Computed values

| Formula | Space group | System | Functional | Remark | Result |
|---|---|---|---|---|---|
| OH-terminated amorphous SiO<sub>2</sub> (4.1 OH nm⁻²) | - | C atom (in a molecule with no bond to the surface; bonded to O and Ru; one of 2 alike) of intact adsorbed RuCpEt(CO)2, adsorption density 0.69 nm⁻² | PBEsol ΔSCF on r²SCAN+rVV10 geometries | its lab check passed, but had no case like this; one small patch, and a learned potential made the glass; the surface is metastable, as it has a lower form | C 1s XPS binding energy referred to the vacuum level of the surface before adsorption and calibrated to a single measured peak 292.15 eV |
| melt-quenched amorphous InGaZnO<sub>4</sub> (quench rate 270 K/ps) | - | In atom (with a share of the trapped electrons; neighbours O at 2.12, 2.23, 2.38 and 2.51 Å; nearest metal Zn at 2.80 Å; 2.46 Å from the defect) at interstitial H (charge -1; as a hydroxyl; nearest metals Ga at 2.4 Å, In at 2.5 Å, Zn at 2.6 Å, In at 2.7 Å and Zn at 2.7 Å) | LAK on r²SCAN geometries | such values missed their lab check, which had only other elements; a learned potential made the glass; it may ionize in a larger cell; metals trap two of the electrons, and in HSE06 such forms are almost never as stable as charge +1; includes a lasting rearrangement of the glass | ¹¹⁵In quadrupolar coupling constant C_Q -340 MHz; electric field gradient asymmetry parameter 0.37 |
| freestanding (001)-oriented HfO<sub>2</sub> thin film 3 cation layers thick, cut from the ferroelectric orthorhombic Pca2_1 phase | - | 2 adsorbed H<sub>2</sub>O per face in a 26 Å² cell, negative face given 1 H⁺ taken from the positive face, polar direction c | r²SCAN+rVV10 | not checked against measurements | (d_1,2 − d<sub>bulk</sub>)/d<sub>bulk</sub> for cation planes numbered from the +P face 0.1 %; (d_2,3 − d<sub>bulk</sub>)/d<sub>bulk</sub> for cation planes numbered from the +P face -0.8 % |
| bare (0001) face of ruthenium | - | reaction RuO4 → RuO3* + O* at a full inhibitor layer of 1,3-dimethylimidazol-2-ylidene (bound by IMe → C5H7N2* + ½ H2; 3.8 per nm²), less one molecule per cell,, 10 Pa gas pressure, 1.57 nm² cell | transition-state theory on r²SCAN+rVV10 | not checked against measurements; a structure isn't fully relaxed; from a constrained structure, not a true saddle; other bonds change too; with estimated vibrations | log10 of the net rate per site in s⁻¹ at 150 °C, for this reaction in the absence of competing ones 4.3; log10 of the net rate per site in s⁻¹ at 250 °C, for this reaction in the absence of competing ones 4.3; log10 of the net rate per site in s⁻¹ at 350 °C, for this reaction in the absence of competing ones 4.2 |
| bare Mo(110) | - | C atom (bonded to 2 F and C, and to Mo of the surface) of intact adsorbed hexafluorobutadiene, coverage 0.89 per nm² | r²SCAN ΔSCF on r²SCAN+rVV10 geometries | its lab check passed, but had no case like this; at best metastable, as a reacted form is lower | C 1s binding energy (referenced to the Fermi level, calibrated to one measured line) 287.55 eV |
| diamond cubic Si | Fd-3m, #227 | oxygen–platinum defect pair (O<sub>i</sub>–Pt<sub>Si</sub>), charge +1, Cs symmetry, local vibrational mode: the highest of 2, an asymmetric Si-O-Si stretch | HSE06 at r²SCAN's lattice | - | harmonic frequency calculated in the 64-atom host supercell with one k-point 1130 cm-1 |